With r2SCAN, we obtain for Mg2NiN2 (space group C2/m) a lattice constant a of 10.41 Å, a lattice constant b of 4.104 Å, a lattice constant c of 6.675 Å, a density of 3.742 g/cm³, a mean distance to the nearest neighbour of 1.924 Å and a β of the conventional cell of 122.6 °.
Calculations on NaNbS2 (space group P-6m2) with GW (G₀W₀@HSE06) yield a calculated band gap of 1.04 eV.
Calculations on HfSn2S6 (space group R-3) (at 0.5 GPa) with HSE06+D3(BJ) yield a lowest optical phonon at the zone centre (negative if imaginary) of 38.11 cm⁻¹.
With r2SCAN, we obtain for ordered Zr0.5Hf0.5O2 (space group I41/a) an energy of formation of -3.83 eV/atom.
Calculations on MgZr3 (space group Pm-3m) with PBEsol yield a phonon-limited resistivity at 300 K of 62.4 μΩ cm.
Calculations on SrAuF5 (space group P-1) with HSE06 yield a lowest optical phonon at the zone centre (negative if imaginary) of 60.70 cm⁻¹.
With r2SCAN0, we obtain for MgCd2S2Se (space group I-4m2) a calculated band gap of 3.34 eV.
With HISS, we obtain for tetragonal scheelite BVO (+3% biaxial strain in the (110) plane) a calculated smallest direct gap of 4.121 eV.